{"formula": "Zn₂SiS₄", "sg": "I-42m", "xc": "r2SCAN+rVV10", "computed electronic band gap [eV]": 3.49}
{"formula": "CuIn₂AsS₂", "sg": "I-4m2", "xc": "HSE06", "computed electronic band gap [eV]": 0.70}
{"formula": "tetragonal strontium hafnium oxide", "sg": "I4/mcm", "xc": "HSE06", "computed electronic band gap [eV]": 5.75, "observed": "SrHfO3 (cubic perovskite, Pm-3m): band gap 6.1 eV"}
{"formula": "alpha-lithium boronitride", "xc": "HSE06", "computed electronic band gap [eV]": 4.67}
{"formula": "tetragonal barium molybdate(VI)", "xc": "evGW0", "computed electronic band gap [eV]": 6.96, "observed": "optical gap 4.47 eV (scheelite, powder, ball-milled 30 min at 850 rpm, crystallite size 27 nm, UV-Vis absorption)"}
{"formula": "Zr4GaN2", "sg": "Cmcm", "xc": "HSE06", "computed electronic band gap [eV]": 0.00}
{"formula": "double perovskite Ba₂CaTeO₆", "xc": "HSE06", "computed electronic band gap [eV]": 5.32}
{"formula": "Ruddlesden–Popper SrNd₂Al₂O₇", "xc": "HSE06", "remark": "4f levels left out", "computed electronic band gap [eV]": 4.74}
{"formula": "Pb₇MgSn₈Te₁₆", "sg": "Cm", "xc": "HSEsol", "computed electronic band gap [eV]": 0.28}
{"formula": "Ba₁₆Hf₃ZrTi₁₂O₄₈", "sg": "I4mm", "xc": "HSE06", "computed electronic band gap [eV]": 3.62}
{"formula": "Na₂PdF₅", "sg": "C2/c", "xc": "HSE06", "computed electronic band gap [eV]": 3.27}
{"formula": "scandium digermanate", "sg": "Fd-3m", "xc": "PBE0", "computed electronic band gap [eV]": 6.39}
{"formula": "RbNaTiO₃", "sg": "C2/c", "xc": "DD-r2SCANH with spin-orbit coupling", "computed electronic band gap [eV]": 7.11}
{"formula": "HfTi₃N₄", "sg": "Pm-3m", "xc": "HSE06", "computed electronic band gap [eV]": 0.00}
{"formula": "Li₅Cu₂Si₂", "sg": "P-3m1", "xc": "r2SCAN", "computed electronic band gap [eV]": 0.00}
{"formula": "AcPtI", "sg": "P-3m1", "case": "start: r²SCAN", "xc": "GW (G0W0@r2SCAN)", "computed electronic band gap [eV]": 1.09}